compound  space group  expt.  method  remark  result
hexagonal Tm(101̄0) deposited on M-fergusonite PrNbO₄(010)  -  -  r²SCAN+rVV10  this method failed a lab check: work of separation  interfacial work of separation 1.82 J/m^2
rhombohedral KErTe₂(101̄4) on cubic Si(110)  -  -  r²SCAN+rVV10 with HSE06 band edges  4f levels left out  barrier height for holes going from KErTe₂ to Si -0.657 eV; barrier height for electrons going from Si to KErTe₂ -0.126 eV
Y₃Ge₅/SiGe(001) interface  -  -  r2SCAN meta-GGA  -  interfacial energy γ 0.619 J/m^2
orthorhombic GaHf₄C₂  Cmcm, orthorhombic  -  r2SCAN meta-GGA  -  MCIA on 4H-SiC(0001) (mismatch ≤ 2%) 156 Å²; misfit strain for the best simple match to 4H-SiC(0001) 8.7 %
2D heterostructure CaI₂/WS₂  -  -  HSE06 with r²SCAN's spin-orbit shift  -  theoretical bandgap of WS₂ 2.04 eV; theoretical bandgap of CaI₂ 4.65 eV
trigonal La₂O₃(0001) deposited on hexagonal MoSe₂(0001)  -  -  r²SCAN+rVV10  -  interfacial work of separation 0.354 J/m^2; minimum distance across the interface d_min 3.12 angstrom; interface dipole potential step ΔV -0.0544 eV
I4/mmm In(110) on P4/mbm Nb3Si2(110)  -  -  r²SCAN+rVV10  -  interfacial work of separation 2.75 J/m^2; minimum distance across the interface d_min 2.85 angstrom; contact potential difference -0.480 eV
film of NiAs-type RhTe(101̄0) on tetragonal AlGaAs₂(100) [zincblende (110)]  -  -  r²SCAN+rVV10 with HSE06 band edges  this method failed a lab check: a barrier's change between two metals on one substrate  barrier height Φ_Bn 0.917 eV; barrier height Φ_Bp 0.833 eV
Ag(111)–rutile-structured SiO₂(110) interface  -  Ag on SiO2 (amorphous): Schottky barrier for electrons 4.2 eV (film)  r²SCAN+rVV10 with HSE06 band edges  -  barrier height Φ_Bn 2.65 eV
Zr5Si3 on ZnTe(001)  -  -  r2SCAN meta-GGA  -  interfacial energy γ 0.246 J/m^2
junction between MgSe and AlSb on GaAs₀.₁₂₅Sb₀.₈₇₅(110)  -  -  HSE06 with spin–orbit coupling  this method failed a lab check: barrier for electrons  barrier height for electrons going from MgSe to AlSb 0.329 eV
tetragonal MgF₂(110) deposited on cubic CdTe(110)  -  -  r²SCAN+rVV10  -  interfacial work of separation 0.545 J/m^2; minimum distance across the interface d_min 2.39 angstrom; interface dipole potential step ΔV 0.400 eV